Crystal; Symmetry; Case; Method; Remark; Theoretical band gap [eV]; observed
tetragonal Li2CuBiS4; I-42m; -; DFT-HSE06; -; 0.86; -
rhombohedral TiAlO3; R-3; -; WC; -; 0.00; -
tetragonal ordered Ge0.5Si0.5C; P-4m2; +2.4% biaxial strain in the (001) plane; DFT-HSE06; -; 2.55; -
rhombohedral InGeSb2; R-3m; -; AM05; -; 0.00; -
tetragonal MgCuZnCdSe4; I-4; -; r2SCAN+D3(BJ); -; 0.00; -
rhombohedral ordered Mg0.4Cd0.6Se0.6Te0.4; R3m; -3.6% uniaxial strain along [0001]; B1WC; -; 1.31; -
anti-Ruddlesden-Popper Na4OI2; -; -; r2SCAN0; -; 4.79; -
trigonal GaBP2; P3m1; +1.6% biaxial strain in the (10-10) plane; HLE17; -; 0.97; -
Ag4SSe; P4mm; -; BLYP; doubtful: it relaxed to a cell whose proportions differ from the given one's by over 8%; 1.94; -
CdAg2VS4; I-4; -; DFT-HSE06; doubtful; 0.70; -
cubic ScHfMo4; F-43m; at 10 GPa; HISS; -; 0.00; -
AlNbO4; Cmmm; -; DD-r2SCANH; -; 3.65; -
rhombohedral strontium sulfide; R3m; -; DFT-PBEsol; -; 2.40; SrS (face-centred cubic, Fm-3m): band gap 4.3 eV
hexagonal KBrI2; P63/mmc; -; DFT-HSE06; -; 2.57; -
tetragonal HfAg5; P4/mmm; -1% biaxial strain in the (001) plane; r2SCAN+SOC; -; 0.00; -
Mg2Cd3S5; R3m; +1.5% biaxial strain in the (0001) plane; DFT-PBEsol; -; 1.57; -